Computed values

* Mn₂W₇ in No. 164: optPBE-vdW heat of formation 0.12 eV/atom
* thallium(I) hexafluoroantimonate (TlSbF₆) in No. 166, C2/m starting geometry: r2SCAN meta-GGA heat of formation -2.50 eV/atom